DFT results

DFT-r2SCAN predicts that monoclinic Pd₄Pt₂In (C2/m, #12) has a L* value of 86, a redness (a*) of 0.00, a CIELAB b* of 5 and a chroma in the CIE L*a*b* colour space of 5.
DFT-r2SCAN gives monoclinic Sr₂RhAg₂ (C2/m, #12) a L* value of 76, a redness (a*) of 0.00, a CIELAB b* of 1 and a chroma in the CIE L*a*b* colour space of 1.
DFT-r2SCAN predicts that tetragonal Mg₂NiIn₈ (P4/mmm, #123) has a L* value of 93, a redness (a*) of 0.00, a CIELAB b* of 0.00 and a chroma in the CIE L*a*b* colour space of 1.
DFT-r2SCAN gives orthorhombic TaZnAl (Amm2, #38) a L* value of 78, a redness (a*) of 0.00, a CIELAB b* of 2 and a chroma in the CIE L*a*b* colour space of 2.